Q: What does PET-MAD-S 1.6 (machine-learned potential) give for molybdenum diphosphide (Cmc2₁, #36) ((100) plane strained biaxially by +2%)?
A: The strain-induced change in total energy is 11.59 meV atom⁻¹ and the average in-plane stress (tensile positive) is 5.939 GPa.

Task: estimate the r²SCAN result for ZrNb2Pd3Zn6 (Imm2).
Answer: softest optical mode frequency at q = 0 (negative if unstable) 40.12 cm^-1